Calculated properties

Q: What does r2SCAN-D4/SMD//B3LYP-D4 give for HF/H3PO4-induced Si–O scission in Si(OH)3-OSiH3 (a cluster mimicking SiO2) in aqueous medium (3 further explicit waters, etchant at 1 mol/L, its parts already together, associative path) (remark: this method missed its lab check)?
A: The Gibbs energy ΔG of the 2nd intermediate (addition complex) relative to the infinitely separated reactants at 25 °C is 24.1 kJ mol⁻¹.

Q: What does HISS give for one H substituting for O in amorphous Al-Sn-Zn oxide (Al:Sn:Zn = 1:2:4) (Fermi level at the conduction band minimum, against ½O2 and ½H2) (remark: a learned potential made the glass; not checked against measurements; some of its traps are shallow in r2SCAN, and may ionise in a larger cell; at some sites another trap is over 1 eV lower)?
A: The standard deviation of the formation energy over sites, charge state -1 is 0.65 eV.

Q: What does DD-r2SCAN give for a hydrogen interstitial complexed with a sulfur-for-oxygen substitution in baddeleyite-type HfO2 (on the O site with 3 Hf neighbours at a mean 2.08 Å, net spin 0 μB at charge +3 and 1 μB at charge +2) (remark: it has rearranged away from the named sites; a lower electronic state was found; one charge is never the lowest (negative U); such values missed their lab check)?
A: The ΔE_rel at q = +3, initial geometry q = +2 is 2.52 eV, the Huang-Rhys parameter for charge state +3, from the relaxed geometry of charge state +2 is 43, the 1D effective phonon energy ħΩ, charge +3, +3/+2 CCD is 56 meV, the ΔE_rel at q = +2, initial geometry q = +3 is 2.39 eV, the Huang-Rhys parameter for charge state +2, from the relaxed geometry of charge state +3 is 75 and the 1D effective phonon energy ħΩ, charge +2, +3/+2 CCD is 30 meV.

Task: estimate the rev-vdW-DF2 result for the band of the antisymmetric Ga-C stretch of CH3 bonded to Ga (one mode per cell) at the reacting site after the step O-SiMe3* + GaMe3 → O-GaMe2* + SiMe4 (earlier: SiMe3(NMe2) binds at O-H and loses NMe2 as HNMe2) on hydroxylated (101) face of α-cristobalite SiO2 with 4.9 OH nm⁻² present as single silanols (1.6 nm² cell) (remark: the product may have lower forms).
Answer: average interatomic distance in the bonds that stretch 1.956 Å